Simulation summary

According to r2SCAN+rVV10, Ac2RaTe3S3 [C2/m] has a computed band gap of 0.00 eV.

At the DFT (r2SCAN) level, La3Sb [P63/mmc] shows a formation enthalpy of -0.66 eV atom⁻¹.

According to DFT (r2SCAN), Rh2RbP2 [I4/mmm] has an energy width of the hyperbolic regime of 0.34 eV, a C* of 10, a L* value of 65, a red–green coordinate a* of 0.00, a CIE 1976 colour parameter b* of -10 and a smallest eigenvalue of the plasma frequency tensor of 0.96 eV.

According to r2SCAN with spin-orbit coupling, antifluorite Na2Te has an E_g (r2SCAN+SOC) of 2.48 eV.

According to r2SCAN+rVV10, SnKCl3 [R3c] has a formation enthalpy of -1.64 eV atom⁻¹.

At the r2SCAN+D4 level, γ-GaSe [R3m] shows an electron density-of-states effective mass of 0.23 m₀, a closest approach in energy of the next band to the lowest conduction band in the vicinity of the CBM of 0.58 eV, an electron effective mass in the lightest direction of 0.20 m₀, a maximum directional electron effective mass of 0.24 m₀, an energy separation to the next conduction band at the CBM of 1.21 eV and a DOS effective mass m_d* for holes of 0.76 m₀. In the lab, GaSe (phase not stated) shows an electron mass of 0.17 m_e (in the basal plane, direct-gap conduction band minimum).

At the DFT (r2SCAN) level, Cs2CeF6 [P-3m1] shows a magnetic moment per atom of 0.00 μB/atom.

At the DD-r2SCANH with spin-orbit coupling level, RbBe2(BO3)F2 [R32] shows a DD-r²SCANH E_g(min. direct) − E_g(fundamental) of 0.01 eV.

According to r2SCAN+rVV10, Cs2PdP2 [Cmcm] has a formation enthalpy of -0.43 eV atom⁻¹.

At the r2SCAN+rVV10 level, BiPbAs [P3m1] shows a magnetic moment per atom of 0.00 μB/atom.

At the DFT (r2SCAN) level, CoLaC2 [Amm2] shows a magnetic moment per atom of 0.00 μB/atom.

At the r2SCAN with independent particles and HSE06's gap, at 589 nm level, zircon-type LuVO4 [I41/amd] shows an index of refraction n for 589 nm light of 2.13.

At the DFT (PBEsol) level, CaLi2SiO4 [I-42m] shows a formation enthalpy of -2.75 eV atom⁻¹.

According to r2SCAN+rVV10, SnCaTe2 [P4/nmm] has a magnetic moment per atom of 0.00 μB/atom.

According to r2SCAN+rVV10, ZnLiNaBr4 [Pna21] has a compression modulus of 14 GPa.

At the derived from HSE06 and from r2SCAN's bands fitted to HSE06's (with spin-orbit coupling) level, BeLi6O4 [Cmcm] (temperature: 300, bands: hse06, carriers: holes, doping: 19) shows a computed fundamental gap including spin–orbit effects of 7.06 eV.

According to HSE06+D3, Ga4P4Se3S13 [P1] has a computed band gap of 2.95 eV.

According to DFT (r2SCAN), PdIrSc2 [Fm-3m] has a formation enthalpy of -1.04 eV atom⁻¹.

According to DFT (r2SCAN), SrRh2P2 [I4/mmm] has an intrinsic resistivity at 300 K of 38.0 μΩ-cm.

According to r2SCAN+rVV10, GaSrGeH [P3m1] has a theoretical density of 5.08 g/cc, a signed distance to the hull of all other phases (positive above) of -51 meV atom⁻¹ and an atomization energy per atom of 3.45 eV atom⁻¹.

At the hybrid DFT (HSE06) level, KMg4(BO3)3 [P2/c] shows a computed band gap of 5.20 eV.

At the DFT (r2SCAN) level, AgTiO4B [P-6] shows a theoretical density of 4.64 g/cc and an atomization energy per atom of 5.89 eV atom⁻¹.

At the rev-vdW-DF2 level, TaHgS2 [Pmc21] shows a formation enthalpy of -0.87 eV atom⁻¹.

According to DFT (PBEsol), NbBC [Cmcm] has an electron-phonon resistivity at 300 K along the direction of highest conductivity of 9.39 μΩ-cm, a resistivity anisotropy ρ_max/ρ_min of 13.11, a phonon-limited electrical resistivity at 77 K from the Ziman formula of 1.39 μΩ-cm, a temperature coefficient of resistivity (TCR) due to electron-phonon scattering at 300 K of 0.43 % per K, a Drude relaxation time at 300 K of 8.0 fs and a PBEsol plasma energy of 6.37 eV.

At the r2SCAN+rVV10 level, beta′-MoO3 (remark: without LO-TO splitting) shows a highest phonon wavenumber at q = 0 (without LO–TO splitting) of 1021 cm-1. When MoO3 (α, orthorhombic, Pnma) is measured, the highest zone-centre phonon is 995 cm⁻¹ (powder, Raman-active modes only, Raman scattering).

At the DFT (r2SCAN) level, AlAg2Li2 [R-3m] shows a formation enthalpy of -0.20 eV atom⁻¹.

According to r2SCAN+rVV10, PtNa2Te2 [Immm] has a formation enthalpy of -0.81 eV atom⁻¹.

At the HSE06+D3 level, Hg3ZrSe2Cl6 [P21/c] shows a computed min. direct gap of 4.08 eV, a computed fundamental gap including spin–orbit effects of 3.82 eV, a theoretical density of 5.55 g/cc and a signed distance to the hull of all other phases (positive above) of -31 meV atom⁻¹. When Hg3ZrSe2Cl6 (phase not stated) is measured, the density is 5.42 g/cm³ (calculated from lattice parameters, X-ray density).

At the DFT (r2SCAN) level, ordered Cs0.5K0.5O [P63/mmc] shows a computed min. direct gap of 2.17 eV.

At the DD-r2SCANH with spin-orbit coupling level, BiSr3Br3 [Pm-3m] shows a computed band gap of 2.41 eV.

According to r2SCAN+U, double perovskite CrCa2SbO6 has an electron effective mass m* of 1.17 m₀.

At the r2SCAN+rVV10, for one domain at 0 K level, TiRb2OCl4 [P4mm] shows an abs(d_33) of 23.8 pC/N.